{"compound": "tetragonal La-Ti-Ga compound LaTi₂Ga₄", "space_group": "I4/mmm, No. 139", "method": "r2SCAN", "near-Fermi-level density of states (DOS, window half-width ≈ 0.2 eV) [states/eV per atom]": 0.768}
{"compound": "tetragonal Ti-Au compound TiAu₂", "space_group": "P4/nmm, No. 129", "method": "OFR2", "near-Fermi-level density of states (DOS, window half-width ≈ 0.2 eV) [states/eV per atom]": 0.448}